Calculated properties

Compound	Symmetry	System	Theory	Remark	Result
amorphous In-Ga-Zn oxide (In:Ga:Zn = 4:2:3)	-	O atom (bonded to 4 In at 2.19 to 2.29 Å), defect-free, quenched sample 1	LAK on r2SCAN geometries	such values missed their lab check; a learned potential made the glass	oxygen-17 quadrupolar coupling C_Q 1.76 MHz
low-density a-InGaZnO<sub>4</sub> (ρ = 5.24 g/cm³)	-	In atom (bonded to 5 O; to 6 O without the defect; 2.85 Å from the defect) at interstitial H (charge -1; as a hydroxyl; nearest metals Ga at 2.5 Å, In at 2.6 Å, In at 2.9 Å, Ga at 2.9 Å and In at 3.0 Å)	HSE06 on r2SCAN geometries	such values missed their lab check, which had only other elements; a learned potential made the glass; metals trap two of the electrons, and in HSE06 such forms are almost never as stable as charge +1; includes a lasting rearrangement of the glass	quadrupole coupling constant C_Q of ¹¹⁵In 159 MHz
the product complex of the gas-phase ligand exchange HfF4 + AlI3 → HfF3I + AlFI2	-	singlet	ωB97X-D3(BJ)	-	entropy change from the isolated reactants at 298 K and 1 bar -162.1 J/(mol K); d(F–Al) of the additional bond between the reactants 1.79 Å; F–Al Mayer BO (additional inter-reactant bond) 0.65; Σq_Hirshfeld (atoms of reactant 1) -0.05 e
Ir(111), with a quarter layer of O in fcc hollows (2×2)	-	surface O atom (bonded to Ir, and to C of the adsorbate; 0.8 Å above the adsorbate-free surface's top heavy atom) beside intact adsorbed aniline, coverage 0.98 per nm²	PBEsol ΔSCF on r2SCAN+rVV10 geometries	its lab check passed, but had no case like this; a bond of the surface opens	binding energy E<sub>b</sub> of the oxygen 1s level with respect to the Fermi energy after calibration to one experimental line 529.93 eV
otherwise H-covered Si(001)-2×1	-	reaction Si2H5* → SiH* + SiH4(g) (elimination from an adsorbed fragment; the group's SiH3 leaves with one of its own H atoms) at the two atoms of one dimer (Ge-Si2H5 and Ge-H), 2.36 nm² cell	ωB97M-V//r2SCAN+rVV10	not checked against measurements	E<sub>a</sub> from the start of the path 1.88 eV; reverse activation energy from an intermediate 0.07 eV; effective energy barrier including the desorption step (largest climb from any state to any later state) 2.05 eV
the reaction Mo(N(CH3)2)4* → Mo(N(CH3)2)3* + N(CH3)2* on Si-terminated tetragonal MoSi2(112) precovered with 15.7 Si per nm²	-	1.65 nm² cell	RPBE//rev-vdW-DF2	this method puts whole depositions too far uphill; the surface itself rearranges; the layer rearranges into a lower form than its reference; an adsorbed state may be short-lived; the search may have missed a lower arrangement of the layer; the layer is metastable	reaction energy for separately adsorbed reactants and products -1.87 eV
unsupported 7-cation-layer Hf<sub>0.5</sub>Zr<sub>0.5</sub>O<sub>2</sub> (001) slab cleaved from the monoclinic P21/c phase	-	alternating Hf and Zr planes, bare surfaces	r2SCAN+rVV10	not checked against measurements	⟨d<sub>bond</sub>⟩ in cation layer 7 from the higher-E<sub>vac</sub> face 2.061 Å
Hacac/Rh(111)	-	Hacac: acetylacetone (enol)	optB88-vdW//rev-vdW-DF2	the same calculation in rev-vdW-DF2 missed its lab check on binding energies	Gibbs free energy change on adsorption (harmonic) at 200 °C and 10 Pa -0.07 eV; Gibbs free energy change on adsorption (harmonic) at 300 °C and 10 Pa 0.25 eV; Gibbs free energy change on adsorption (harmonic) at 400 °C and 10 Pa 0.55 eV
Zr-substituted R3m InGaZnO<sub>4</sub> (In-site fraction 6.25%, dopant density 7.7×10²⁰ cm⁻³)	-	Ga/Zn layer-ordered crystal, periodic neutral dopants, pristine r2SCAN cell, no SOC	r²SCAN	not checked against measurements	Fermi level position with respect to the conduction band edge (E<sub>F</sub> − E<sub>c</sub>) 0.976 eV
homoepitaxial Co cluster of 5 atoms on Co(0001)	-	unreacted adsorbed state	r2SCAN+rVV10	this method missed its lab check	energy of the heaped or upright form less the flat-lying form 0.84 eV
gas-phase dissociation Zn(CH2SiMe3)Cl⁻ → ZnCl + CH2SiMe3⁻	-	-	ωB97M-V//ωB97X-D3(BJ)	not checked against measurements	dissociation energy at 0 K 2.77 eV
surface dissociation step HCN* + * → CH* + N* on Ni/Si-terminated NiSi(111)	-	-	RPBE//rev-vdW-DF2	-	activation energy (E<sub>a</sub>) relative to the adsorbed reactant state 1.42 eV; E<sub>a</sub>,app (from the gas-phase reactant) 0.09 eV
neutral Cr atom interacting with a neutral La atom in vacuum	-	lowest state found, E(AB) − E(A) − E(B)	scalar-relativistic PBE0	not checked against measurements	pair interaction energy at an interatomic distance of 0.3 Å 8379.8 eV; pair interaction energy at an interatomic distance of 0.35 Å 5656.6 eV; pair interaction energy at an interatomic distance of 0.4 Å 3973.7 eV; pair interaction energy at an interatomic distance of 0.45 Å 2840.5 eV; pair interaction energy at an interatomic distance of 0.5 Å 2030.4 eV; pair interaction energy at an interatomic distance of 0.6 Å 1089.4 eV
gas-phase dissociative electron attachment e⁻ + EtCpH → C6H7 (SMILES [CH2]C1=CC=CC1) + CH3⁻	-	parent molecule: 1-ethylcyclopentadiene	r2SCAN-D4//ωB97X-D3(BJ)	not checked against measurements	thermodynamic threshold (T = 0 K) 2.62 eV
the reaction NH* + O* → OH* + N* on Al-terminated Al3Ta(110)	-	-	optB88-vdW//rev-vdW-DF2	the same calculation in rev-vdW-DF2 missed its lab check	energy barrier measured from the isolated adsorbed reactants 1.20 eV
Mg/Ta co-substituted wurtzite AlN with cation-site fractions of 25% Mg and 12.5% Ta	-	(0001)-oriented film at -2% biaxial strain, single Al<sub>30</sub>Mg<sub>12</sub>Ta<sub>6</sub>N<sub>48</sub> special quasirandom structure	LDA	not checked against measurements	a 3.137 Å; unit-cell parameter c 5.101 Å
porous organosilicate glass (SiCOH) with two methyl groups to three Si (modelled as Si27C18O45H54)	-	reaction Si-O + H2 → Si-H + H-O of one molecule with one Si-O bond, at one 1.63 Å bond picked as typical, with the attacked Si bonded to 3 O and 1 C, and the leaving O to 2 Si at an angle of 133° to the bond, at the transition state	r2SCAN+rVV10	the glass is a bond-switching model	imaginary frequency (rest of the glass fixed) 726 cm⁻¹; d(Si–O) between the attacked and leaving atoms 1.92 Å; Si(attacked)–H(attacking, from the molecule) distance 1.70 Å; H–H separation between the attacking and transferring atoms of the molecule 1.15 Å; interatomic distance between the departing O and the migrating H 1.10 Å
bare Ru(0001) surface	-	(dimethylamino)dimethyl(3,3,3-trifluoropropyl)silane adsorbed, 1.01 nm² surface unit cell	transition-state theory on r2SCAN+rVV10	-	activation energy of non-dissociative desorption at 250 °C (Arrhenius) 1.62 eV; log10 of the pre-exponential for desorption of the adsorbed molecule without reaction, in s⁻¹, at 250 °C 19.9; log10(k<sub>des</sub>/s⁻¹) for molecular desorption at 150 °C 0.7; log10(k<sub>des</sub>/s⁻¹) for molecular desorption at 250 °C 4.4; log10(k<sub>des</sub>/s⁻¹) for molecular desorption at 350 °C 6.8; log10(k<sub>des</sub>/s⁻¹) for molecular desorption at 450 °C 8.6
OH-covered a-SiO<sub>2</sub> with 4.1 OH nm⁻²	-	reaction O-H* + (O)2WCl3* → (O)3WCl2* + HCl (later ligand exchange; following O-H* + WCl5 → O-WCl4* + HCl and then O-H* + O-WCl4* → (O)2WCl3* + HCl; the grafted W is bonded to two O of the surface), surface cell area 1.45 nm²	r2SCAN+rVV10	not checked against measurements; one patch of a glass that a learned potential made	reaction energy including product desorption, at the best site found 1.03 eV
gas-phase reaction CH3F → CH2F + H	-	-	ωB97M(2)//PBE0-D3(BJ)	-	bond dissociation enthalpy (BDE) at 298 K 422.6 kJ mol⁻¹
diamond cubic silicon	#227	substitutional Al atom neighboring a Cr interstitial (Al<sub>Si</sub>–Cr<sub>i</sub>), charge 0, spin 5/2, about C3v symmetry, nucleus: Si with 3 Si at 2.34 to 2.39 Å, 1 Al at 2.48 Å and 1 Cr at 2.73 Å, 2.73 Å from the atom with the most spin, mean of 3 alike	HSE06	the isotropic part lacks core polarization	isotropic ²⁹Si hyperfine parameter A<sub>iso</sub> 1.21 MHz; A<sub>dip</sub>(²⁹Si) (A∥ = A<sub>iso</sub> + 2A_dip) -1.56 MHz
bare Cu(111)	-	reaction SiH2I2 → SiHI2* + H*, 0.88 nm² cell, gas at 10 Pa	transition-state theory on r2SCAN+rVV10	this method missed its lab check on sticking probabilities; assumes that the H is carried off; the adsorbed molecule has a nearly broken bond; with estimated vibrations	log₁₀ of the net reaction rate per surface site (s⁻¹) at 150 °C, side reactions ignored -1.3; log₁₀ of the net reaction rate per surface site (s⁻¹) at 250 °C, side reactions ignored 1.5; log₁₀ of the net reaction rate per surface site (s⁻¹) at 350 °C, side reactions ignored 3.3; log₁₀ of the net reaction rate per surface site (s⁻¹) at 450 °C, side reactions ignored 4.0
In-Ga-Zn oxide (amorphous, 2:2:1 metal atomic ratio)	-	O atom (bonded to 2 In and 1 Ga; 3.92 Å from the defect) at interstitial H (charge -1; as H on metal; nearest metals In at 1.9 Å, In at 1.9 Å, Zn at 3.0 Å, Ga at 3.3 Å and In at 3.4 Å)	r²SCAN	such values missed their lab check; a learned potential made the glass; usually not the lowest form at this charge	oxygen-17 quadrupolar coupling C_Q -3.61 MHz; electric field gradient asymmetry parameter 0.60
a 5-layer stack of MoS2 in AbA BcB CbC BaB AbA stacking	-	sites lettered from the bottom, anions in capitals	rev-vdW-DF2	not checked against measurements	vacuum-aligned VBM (upper-side vacuum) -5.577 eV; CBM energy referenced to the top-surface vacuum level -4.646 eV